Q: What does DFT (PBEsol) give for LiRuN (P6₃mc)?
A: The calculated smallest direct gap is 1.040 eV.

As measured, unstrained FeAsS (P21/c) has a band gap of 0.78 eV.
Task: estimate the r2SCAN meta-GGA result for FeAsS (P2₁/c) ((001) in-plane biaxial strain of -2.25%, no out-of-plane cell relaxation).
Answer: calculated band gap 0.83 eV

Task: estimate the DFT (PBE) result for AgCuAl₃ (P2/m) (+1% axial strain in the [100] direction).
Answer: density of states within about 0.2 eV of the Fermi level 0.273 states/eV per atom

Task: estimate the DFT (PBE) result for PdNiSi₂ (Pmn2₁) (+1% (010) biaxial strain).
Answer: volume 14.0 Å³/atom

When Cr2N (P-31m) is measured, a = 4.76, c = 4.438 Å (hexagonal) and the density is 6.51 g/cm³ (X-ray density).
Task: estimate the DFT (PBEsol) result for beta-Cr2N (P-31m).
Answer: lattice constant a 4.718 Å, lattice constant c 4.360 Å, density 6.994 g/cm³, mean distance to the nearest neighbour 1.900 Å, shortest distance from N to its first shell of neighbours 1.894 Å and longest distance from N to its first shell of neighbours 1.919 Å

Q: What does GLLB-SC give for GaAlN₂ (P3m1) (-1% (0001) biaxial strain)?
A: The mean electron mass is 0.26 m_e.

Task: estimate the DFT (PBEsol) result for TiSi₂C₂Sn (P3m1).
Answer: net moment 0.05 μB/atom

Q: What does DFT (PBE) give for Cr2WMoN4 (P3m1) (-2% biaxial strain in the (0001) plane)?
A: The lattice constant a is 2.743 Å, the lattice constant c is 11.00 Å, the density is 10.18 g/cm³, the mean distance to the nearest neighbour is 2.071 Å, the shortest distance from W to its first shell of neighbours is 2.109 Å and the longest distance from W to its first shell of neighbours is 2.112 Å.